Simulation summary

| formula | symmetry | system | method | longest Ti bond length in the first coordination shell [Å] | out-of-plane strain ε_⊥ for the (100) orientation [%] |
|---|---|---|---|---|---|
| TiNbGe2 | Amm2 | (100)-plane biaxial strain: -0.75% | GGA-PBEsol | 3.037 | 0.539 |